We ran DFT (PBEsol) on AuCuRb₂I₆ (I4/mmm) and found that its ΔHf is -0.84 eV per atom.